Simulation summary

When an O vacancy near the Al2O3/In-terminated InP(001) interface (0.1 Å into the amorphous Al2O3 from interface 1, the upper cation-terminated (001) face of InP against Al2O3) is calculated with TASK (remark: one site in one model; shallow levels aren't counted; includes a wider rearrangement of the stack; a lower structure may be missing), the thermodynamically stable charge state for EF at the InP valence band maximum is 2 e and the stable charge state for the Fermi level at the InP conduction band minimum is -1 e.
We ran TASK on H_i in the interface region of HfO2 on In-terminated InP(001) (6.2 Å into the InP from interface 2, the lower cation-terminated (001) face of InP against HfO2, bonded to 1 P at charge +1, bonded to 1 In at charge -1) (remark: one site in one model; shallow levels aren't counted; its depth differs with its charge) and found that its thermodynamically stable charge state for EF at the InP valence band maximum is 1 e and its stable charge state for the Fermi level at the InP conduction band minimum is -1 e.